First-principles data

[DFT (r2SCAN)] an N vacancy near the interface of pseudomorphic Al0.25Ga0.75N on GaN(0001), 6.0 Å into the Al0.25Ga0.75N from interface 1, the Ga face, (0001), of GaN against Al0.25Ga0.75N, at a site bonded to 1 Al + 3 Ga (remark: one site in one model; one charge is only metastable; the same calculation in HSE06 missed its lab check): energy of the +1/0 transition level relative to the valence-band edge of GaN = 2.60 eV, energy of the 0/-1 transition level relative to the valence-band edge of GaN = 2.86 eV
[DFT (r2SCAN)] interstitial H near the Al₂O₃/GaN(0001) interface, Ga-face (0001) GaN/amorphous Al₂O₃ interface 1, 5.1 Å on the a-Al₂O₃ side, bonded to 1 O in charge state +1, to 1 Al in charge state -1 (remark: one site in one model; a metastable level in HSE06; the H stays a proton, with its electrons on the stack's own atoms; the same calculation in HSE06 missed its lab check): energy of the 0/-1 transition level relative to the valence-band edge of GaN = 0.64 eV
[DFT (r2SCAN)] V_N near the interfaces of Si₃N₄ on polar-terminated GaN, 1.5 Å inside the a-Si₃N₄ layer, measured from interface 1 with the Ga-face (0001) of GaN, site bonded to 1 Ga atoms and 2 Si atoms (remark: one site in one model; a metastable level in HSE06; the defect moves or rebonds away from this site; the same calculation in HSE06 missed its lab check): energy of the +1/0 transition level relative to the valence-band edge of GaN = 1.91 eV, energy of the 0/-1 transition level relative to the valence-band edge of GaN = 1.43 eV
[TASK] a Ga dangling bond (backed by three N) with added OH near the interface of SiO2 on the polar faces of GaN, 0.7 Å into the GaN from interface 1, the Ga face, (0001), of GaN against SiO2 (remark: one site in one model; a lower structure may be missing; the passivant also bonds to other atoms; the defect moves or rebonds away from this site; the same calculation in HSE06 missed its lab check): energy of the +2/0 transition level relative to the valence-band edge of GaN = 1.43 eV
[TASK] N dangling bond (backed by three Ga) near the interface of HfO₂ on GaN(0001), depth 1.2 Å in the GaN, N-polar (0001̄) face against HfO₂, interface 2 (remark: one site in one model; the same calculation in HSE06 failed its lab check on Si and SiC): energy of the 0/-1 transition level relative to the valence-band edge of GaN = 0.17 eV